{"formula": "amorphous In-Ga-Zn oxide (In:Ga:Zn = 4:1:1)", "case": "O atom (neighbours Zn at 1.93 Å (which has 4 O), In at 2.11 Å (6 O), In at 2.15 Å (5 O), In at 2.53 Å (4 O); 3.1 Å from the defect) at an O vacancy (charge 0; the missing O was bonded to 4 In; nearest metals In at 1.8 Å, In at 2.1 Å, In at 2.2 Å, In at 2.8 Å and In at 3.5 Å)", "xc": "LAK on r2SCAN geometries", "remark": "such values missed their lab check; a learned potential made the glass; includes a lasting rearrangement of the glass", "quadrupole coupling C_Q of ¹⁷O [MHz]": 2.88, "field-gradient asymmetry η": 0.68}